DFT results

Pd₈Al₂Sb (100) (C2/m, monoclinic), 13.2 Å film | optB88-vdW | DOS within ~0.2 eV of E_F 0.403 states/eV per atom
Zr₅Te₆ (P3̄m1, trigonal), Br_{Te} center (site 3 of 3), 1 in 18 | HSE06 | substitution energy 0.46 eV
Ca₂MgPd₃Sb₄ (P4̄m2, tetragonal), Vac_{Sb} (q = 0) center (site 1 of 3), 30-atom cell, from the pure elements | PBEsol | energy of formation 0.90 eV
Hf₃TaNi₂ (Fmm2, orthorhombic) | PBEsol | DOS within ~0.2 eV of E_F 0.866 states/eV per atom | modulus of rigidity (Hill average) 39.48 GPa | Young's modulus E in the Hill approximation 109.6 GPa | Hill-averaged Poisson ratio 0.388 | longitudinal sound speed in the polycrystalline material 3.947 km s⁻¹ | isotropic aggregate V_S 1.687 km s⁻¹